formula & space group & case & method & remark & result & experiment \\
\hline
Ge & P43212, #96 & (001) slab, H-terminated 7.2 Å slab & DFT (PBE) & - & ionisation energy 5.19 eV & - \\
AlGaNAs & P3m1, #156 & (11-20) slab, 3.6-Å-thick slab & DFT (PBEsol) & - & surface energy σ 0.18 J m-2 & - \\
β-Si3N4 & - & (0001) slab, 4.4-Å-thick slab & WC & - & ionisation energy 5.84 eV & - \\
TiZrHf2N4 & Pmmm, #47 & - & AM05 & - & density of states within about 0.4 eV of the Fermi energy 0.350 states/eV per atom & - \\
AlGa2P3 & I-4m2, #119 & (100) slab, 3.9-Å-thick slab & DFT (r2SCAN) & doubtful: it includes the strain energy of another functional's geometry & surface energy σ 0.75 J m-2 & - \\
fcc Ru & - & (001) slab, 3.7-Å-thick slab & DFT (r2SCAN) & - & workfunction 4.73 eV & Ru (P63/mmc): work function = 5.52 eV ((001) face) \\
WC-type VN & P-6m2 & - & DFT (PBE) & - & Fermi velocity averaged over the Fermi surface 2.533 10⁵ m/s & - \\
Bi3Sb3SeTe8 & P1, #1 & Sn replacing Bi (site 3 of 3), site fraction 1/6 & PBE+D3(BJ) & - & unit cell dimension a 4.274 Å; lattice parameter b 10.34 Å; c 11.33 Å; average distance from the impurity site to the 6 nearest atoms 3.123 Å; volume change per atom -0.836 % & - \\
NiPdGeSi & P21/m, #11 & - & DFT (PBE) & - & density of states within about 0.2 eV of the Fermi energy 0.366 states/eV per atom & - \\
HfSi3O8 & P2/m, #10 & N replacing O (site 2 of 4), x_N = 12.5% & DFT (PBE) & - & total spin moment ms of the cell 1 Bohr magnetons & - \\
LuH3O3 & P63, #173 & Ca replacing Lu, site fraction 1/4 & DFT (PBEsol) & doubtful: the moment doesn't fit the electron count, so bands are partly filled on this k-mesh & calculated widest gap in the density of states around EF 3.964 eV; calculated E_gap (HOMO-LUMO) 0.000 eV & - \\
TiZrSrBaO6 & Pmmm, #47 & - & revPBE & - & average volume per atom 14.0 Å3/atom & - \\